r2SCAN+rVV10 on rev-vdW-DF2 geometries run on bare Ta(110) surface, ordered monolayer of the sulfonic acid C6H6O3S (R-SO3H → RSO3* + ½ H2, R = phenyl), 4.35 × 10¹⁴ molecules/cm², 2 per cell (remark: not checked against measurements) finished: energy of reaction per attached molecule starting from the unfunctionalised substrate and the gas (negative if downhill) = -3.13 eV, φ (uncoated substrate) = 5.00 eV
r2SCAN+rVV10 on rev-vdW-DF2 geometries run on bare Cu(111) surface, ordered monolayer of the carboxylic acid C8H8O2 (R-COOH → RCOO* + ½ H2, R = benzyl), 3.64 × 10¹⁴ molecules/cm², 1 per cell (remark: not checked against measurements) finished: energy of reaction per attached molecule starting from the unfunctionalised substrate and the gas (negative if downhill) = -1.24 eV, φ (uncoated substrate) = 4.95 eV
r2SCAN+rVV10 on rev-vdW-DF2 geometries run on unfunctionalized GaN(10-10), ordered monolayer of the carboxylic acid C3H6O2 (R-COOH → RCOO* + H*, R = ethyl, H* on a surface anion), 3.04 × 10¹⁴ molecules/cm², 1 per cell (remark: not checked against measurements) finished: energy of reaction per attached molecule starting from the unfunctionalised substrate and the gas (negative if downhill) = -3.84 eV
BEEF-vdW on rev-vdW-DF2 geometries run on uncoated hexagonal La2O3 (0001), ordered monolayer of the phosphonic acid C18H39O3P (R-PO(OH)2 → RPO3H* + H*, R = octadecyl, H* on a surface anion), 3.74 × 10¹⁴ molecules/cm², 2 per cell (remark: not checked against measurements; protons moved, so the layer isn't quite the equation's product; includes a rearrangement of the surface) finished: energy of reaction per attached molecule starting from the unfunctionalised substrate and the gas (negative if downhill) = -3.97 eV
rev-vdW-DF2 run on (111) face of Ge with one Ge–H bond per top-layer atom, ordered monolayer of the alkyne C6H10 (Ge-H* + R-C≡CH → Ge-CH=CHR*, R = butyl), 3.61 × 10¹⁴ molecules/cm², 1 per cell (remark: not checked against measurements) finished: energy of reaction per attached molecule starting from the unfunctionalised substrate and the gas (negative if downhill) = -2.15 eV, grafting energy per unit area from the vapour onto the ungrafted surface (negative = favourable) = -7.8 eV/nm²
r2SCAN+rVV10 on rev-vdW-DF2 geometries run on unfunctionalized MgO(100), ordered monolayer of the thiol C18H38S (R-SH → RS* + H*, R = octadecyl, H* on a surface anion), 3.25 × 10¹⁴ molecules/cm², 2 per cell (remark: not checked against measurements; protons moved, so the layer isn't quite the equation's product) finished: energy of reaction per attached molecule starting from the unfunctionalised substrate and the gas (negative if downhill) = -2.12 eV
BEEF-vdW on rev-vdW-DF2 geometries run on bare (0001) surface of θ-TaN ending in an Ta layer, ordered monolayer of the amine C8H19N (R-NH2 → RNH2*, R = octyl), 5.38 × 10¹⁴ molecules/cm², 2 per cell (remark: not checked against measurements; the uncoated surface has a lower, rebuilt form) finished: energy of reaction per attached molecule starting from the unfunctionalised substrate and the gas (negative if downhill) = -1.04 eV
rev-vdW-DF2 run on bare NiAl(110), ordered monolayer of the alcohol C8H18O (R-OH → RO* + ½ H2, R = octyl), 4.33 molecules per nm², 1 per cell (remark: not checked against measurements) finished: energy of reaction per attached molecule starting from the unfunctionalised substrate and the gas (negative if downhill) = -1.56 eV, grafting energy per unit area from the vapour onto the ungrafted surface (negative = favourable) = -6.8 eV/nm², φ (uncoated substrate) = 4.91 eV
r2SCAN+rVV10 on rev-vdW-DF2 geometries run on bare WC(0001), ending in W, ordered monolayer of the phosphonic acid C8H19O3P (R-PO(OH)2 → RPO3H* + ½ H2, R = octyl), 3.9 molecules per nm², 2 per cell (remark: not checked against measurements) finished: energy of reaction per attached molecule starting from the unfunctionalised substrate and the gas (negative if downhill) = -3.36 eV, φ (uncoated substrate) = 5.15 eV
rev-vdW-DF2 run on bare wurtzite ZnO(10-10), ordered monolayer of the carboxylic acid C12H25NO2 (R-COOH → RCOO* + H*, R = 11-aminoundecyl, H* on a surface anion), 3.98 molecules per nm², 2 per cell (remark: not checked against measurements) finished: energy of reaction per attached molecule starting from the unfunctionalised substrate and the gas (negative if downhill) = -2.93 eV, grafting energy per unit area from the vapour onto the ungrafted surface (negative = favourable) = -11.7 eV/nm²
r2SCAN+rVV10 on rev-vdW-DF2 geometries run on bare Pt(111) surface, ordered monolayer of the phosphonic acid C11H23O3P (R-PO(OH)2 → RPO3H* + ½ H2, R = undec-10-enyl), 3.75 × 10¹⁴ molecules/cm², 1 per cell (remark: not checked against measurements) finished: energy of reaction per attached molecule starting from the unfunctionalised substrate and the gas (negative if downhill) = -1.85 eV, φ (uncoated substrate) = 5.84 eV
BEEF-vdW on rev-vdW-DF2 geometries run on bare Ag(111) surface, ordered monolayer of the amine C10H6F17N (R-NH2 → RNH2*, R = 1H,1H,2H,2H-perfluorodecyl), 2.32 × 10¹⁴ molecules/cm², 1 per cell (remark: not checked against measurements) finished: energy of reaction per attached molecule starting from the unfunctionalised substrate and the gas (negative if downhill) = -1.11 eV, φ (uncoated substrate) = 4.63 eV
BEEF-vdW on rev-vdW-DF2 geometries run on bare Al(111) surface, ordered monolayer of the sulfonic acid C10H5F17O3S (R-SO3H → RSO3* + ½ H2, R = 1H,1H,2H,2H-perfluorodecyl), 3.63 × 10¹⁴ molecules/cm², 1 per cell (remark: not checked against measurements; a thicker slab binds a little more weakly) finished: energy of reaction per attached molecule starting from the unfunctionalised substrate and the gas (negative if downhill) = -2.86 eV
rev-vdW-DF2 run on bare TiN(100), ordered monolayer of the carboxylic acid C12H22O2 (R-COOH → RCOO* + ½ H2, R = undec-10-enyl), 3.74 molecules per nm², 1 per cell (remark: not checked against measurements) finished: energy of reaction per attached molecule starting from the unfunctionalised substrate and the gas (negative if downhill) = -3.11 eV, grafting energy per unit area from the vapour onto the ungrafted surface (negative = favourable) = -11.6 eV/nm², φ (uncoated substrate) = 3.20 eV
BEEF-vdW on rev-vdW-DF2 geometries run on bare Au(111) surface, ordered monolayer of the phosphonic acid C11H26NO3P (R-PO(OH)2 → RPO3H* + ½ H2, R = 11-aminoundecyl), 3.92 × 10¹⁴ molecules/cm², 2 per cell (remark: not checked against measurements; without the herringbone reconstruction) finished: energy of reaction per attached molecule starting from the unfunctionalised substrate and the gas (negative if downhill) = -0.70 eV, φ (uncoated substrate) = 5.39 eV
r2SCAN+rVV10 on rev-vdW-DF2 geometries run on bare Ir(111) surface, ordered monolayer of the alcohol C12H26O (R-OH → RO* + ½ H2, R = dodecyl), 4.49 × 10¹⁴ molecules/cm², 2 per cell (remark: not checked against measurements; a thicker slab probably binds a little more strongly) finished: energy of reaction per attached molecule starting from the unfunctionalised substrate and the gas (negative if downhill) = -1.03 eV
optB88-vdW on rev-vdW-DF2 geometries run on bare Re(0001) surface, ordered monolayer of the thiol C18H38S (R-SH → RS* + ½ H2, R = octadecyl), 4.36 × 10¹⁴ molecules/cm², 2 per cell (remark: not checked against measurements) finished: energy of reaction per attached molecule starting from the unfunctionalised substrate and the gas (negative if downhill) = -4.05 eV
r2SCAN+rVV10 on rev-vdW-DF2 geometries run on bare tetragonal SrTiO3(001), SrO-ended, ordered monolayer of the sulfonic acid C6H6O3S (R-SO3H → RSO3* + H*, R = phenyl, H* on a surface anion), 3.3 × 10¹⁴ molecules/cm², 1 per cell (remark: not checked against measurements) finished: energy of reaction per attached molecule starting from the unfunctionalised substrate and the gas (negative if downhill) = -3.34 eV
r2SCAN+rVV10 on rev-vdW-DF2 geometries run on ZrO2(001) (monoclinic, clean surface), ordered monolayer of the sulfonic acid C6H6O3S (R-SO3H → RSO3* + H*, R = phenyl, H* on a surface anion), 2.48 × 10¹⁴ molecules/cm², 2 per cell (remark: not checked against measurements; the surface may rebuild to a lower form; includes a rearrangement of the surface) finished: energy of reaction per attached molecule starting from the unfunctionalised substrate and the gas (negative if downhill) = -3.35 eV
optB88-vdW on rev-vdW-DF2 geometries run on bare W(110) surface, ordered monolayer of the carboxylic acid C7H5F9O2 (R-COOH → RCOO* + ½ H2, R = 1H,1H,2H,2H-perfluorohexyl), 2.36 × 10¹⁴ molecules/cm², 1 per cell (remark: not checked against measurements; a carboxylate has bent over, and binds through its carbon too) finished: energy of reaction per attached molecule starting from the unfunctionalised substrate and the gas (negative if downhill) = -2.97 eV
r2SCAN+rVV10 on rev-vdW-DF2 geometries run on unfunctionalized TiC(100), ordered monolayer of the amine C4H11N (R-NH2 → RNH2*, R = butyl), 5.36 × 10¹⁴ molecules/cm², 1 per cell (remark: not checked against measurements) finished: energy of reaction per attached molecule starting from the unfunctionalised substrate and the gas (negative if downhill) = -1.12 eV, φ (uncoated substrate) = 4.54 eV
BEEF-vdW on rev-vdW-DF2 geometries run on OH-saturated 4H-SiC(0001), each outermost Si carrying one OH, ordered monolayer of the aminosilane C10H16F9NSi (O-H* + R-SiMe2(NMe2) → O-SiMe2R* + HNMe2, R = 1H,1H,2H,2H-perfluorohexyl), 2.44 × 10¹⁴ molecules/cm², 1 per cell (remark: not checked against measurements; on the hexagonally stacked one of this polytype's two terraces) finished: energy of reaction per attached molecule starting from the unfunctionalised substrate and the gas (negative if downhill) = -0.31 eV
BEEF-vdW on rev-vdW-DF2 geometries run on bare Rh(111), ordered monolayer of the phosphonic acid C12H24F3O3P (R-PO(OH)2 → RPO3H* + ½ H2, R = 12,12,12-trifluorododecyl), 4.6 molecules per nm², 2 per cell (remark: not checked against measurements) finished: energy of reaction per attached molecule starting from the unfunctionalised substrate and the gas (negative if downhill) = -1.75 eV, φ (uncoated substrate) = 5.36 eV
BEEF-vdW on rev-vdW-DF2 geometries run on bare Ru(10-10) surface, ordered monolayer of the thiol C12H26S (R-SH → RS* + ½ H2, R = dodecyl), 4.36 × 10¹⁴ molecules/cm², 1 per cell (remark: not checked against measurements) finished: energy of reaction per attached molecule starting from the unfunctionalised substrate and the gas (negative if downhill) = -2.78 eV, φ (uncoated substrate) = 4.96 eV